Simulation summary

At the SevenNet-l3i5 (machine-learned potential) level, MnFeSe2F2 in Pm (remark: doubtful: it includes the strain energy of another functional's geometry) shows an energy of mixing from MnSeF and FeSeF in the P3m1 structure of 0.685 meV/atom.